First-principles data

[optB88-vdW//rev-vdW-DF2] surface reaction MoF5_ads → MoF4_ads + F_ads on Mo(110) with 14.3 × 10¹⁴ cm⁻² of preadsorbed Zn, slab cell with a surface area of 1.12 nm² (remark: the same calculation in rev-vdW-DF2 missed its lab check on clean surfaces' barriers; the barrier may be too high, as the path starts above the reactants' lowest state): intrinsic activation energy of the surface step, from the adsorbed reactant = 0.28 eV, TS energy vs. gas-phase reactant = -1.13 eV, ΔETS relative to the clean surface (gas-phase reference for both) = 2.86 eV
[optB88-vdW//rev-vdW-DF2] the reaction cyclo[CCHCHCHCCHCHCH]* → CHCHCCHCHCHCCH* on Rh(100) (remark: the same calculation in rev-vdW-DF2 missed its lab check): intrinsic activation energy of the surface step, from the adsorbed reactant = 0.74 eV